B3LYP predicts that AlIn2Ga2P3As2 in Cm, No. 8 (remark: doubtful: it includes the strain energy of another functional's geometry) has an energy of mixing from In3Ga2P3As2 and Al3Ga2P3As2 in the Cm structure of 6.629 meV/atom.